First-principles data

zircon-type HfSiO4, aluminum on the silicon site adjacent to aluminum on the silicon site, charge 0, atom: Al with 4 O at 1.70 to 1.86 Å, part of the defect / r2SCAN / Al Bader charge q (ground state) 2.46 e
the aqueous cleavage of the Si-O bond of SiF3-OTi(OH)3 (a cluster model of a silicate of Ti) by OH⁻, 3 further explicit waters, etchant at 1 mol/L, associative path / LC-ωPBE-D3(BJ)/SMD//B3LYP-D4 (remark: this method missed its lab check; the change with temperature is unreliable; the metal has fewer neighbors than in many solids, so may react far more easily than its film; the metal may hold too few waters; forms with a further bridge, which can be much lower, were left out) / common logarithm of the transition-state theory (TST) rate per bond per second in 1 molar etchant at 80 °C 4.6
amorphous AlN, reaction Al-N + H2S → Al-SH + H-N of one molecule with one Al-N bond, at one 1.97 Å bond picked as typical, with the attacked Al bonded to 4 N, and the leaving N to 4 Al at angles of 89°, 107° and 112° to the bond, before the molecule comes / r2SCAN+rVV10 (remark: a learned potential made the glass) / attacked-Al Bader charge 2.41 e / leaving N Bader charge -2.39 e
amorphous In-Ga-Zn oxide (In:Ga:Zn = 3:2:1), O atom (of a hydroxyl; neighbours Ga at 2.04 Å (which has 5 O), In at 2.22 Å (6 O), In at 2.41 Å (6 O); H at 0.972 Å; 0.97 Å from the defect) at interstitial H (charge +1; as a hydroxyl; nearest metals Ga at 2.5 Å, In at 2.6 Å, In at 2.8 Å, In at 3.1 Å and In at 3.3 Å) / r2SCAN (remark: such values missed their lab check; a learned potential made the glass) / ¹⁷O quadrupolar coupling constant C_Q -6.66 MHz / quadrupole asymmetry parameter η 0.53
theta-Al2O3, magnesium on the aluminum site, aluminum site having 6 oxygen neighbours, mean distance 1.93 Å, excess of spin-up over spin-down worth 1 μB at charge 0 and 0 μB at charge -1 / DD-r2SCAN / (0/1−) charge transition level above the VBM 1.76 eV / (0/1−) charge transition level below the CBM 6.89 eV [measured: Al2O3 (phase not stated): defect level above the valence band = 0.7 eV (for Mg, acceptor on Al site, hole release energy); Al2O3 (sapphire, R-3c): defect level above the valence band = 0.7 eV (single crystal, for Mg, 220 to 300 K, acceptor, thermal energy to free trapped hole, compensated crystals after UV excitation, thermal recombination kinetics)]
gaseous Sb(CF3)2, name: bis(trifluoromethyl)antimony / binary-encounter-Bethe (BEB) theory on G0W0 levels//ωB97X-D3(BJ) (remark: not checked against measurements) / Maxwellian EII rate coefficient at kT_e = 2 eV 1.9e-16 m³/s / Maxwellian EII rate coefficient at kT_e = 3 eV 1.6e-15 m³/s / Maxwellian EII rate coefficient at kT_e = 5 eV 1.2e-14 m³/s / Maxwellian EII rate coefficient at kT_e = 10 eV 7.1e-14 m³/s
α-CaF2, rhodium on the calcium site / G0W0 from r2SCAN + r2SCAN relaxation energies (remark: less sure for a partly filled d or f shell; the host's gap may be too narrow; not converged with the cell's size; not checked against measurements) / (2+/1+) charge transition level above the VBM 3.31 eV
gaseous AlF2Br, name: bromodifluoroaluminium / binary-encounter-Bethe (BEB) theory on G0W0 levels//ωB97X-D3(BJ) (remark: not checked against measurements) / electron-impact TICS at 12 eV 0.0156 Å² / electron-impact TICS at 15 eV 0.769 Å² / electron-impact TICS at 20 eV 2.54 Å² / electron-impact TICS at 30 eV 5.25 Å² / electron-impact TICS at 50 eV 7.58 Å² / electron-impact TICS at 70 eV 8.21 Å²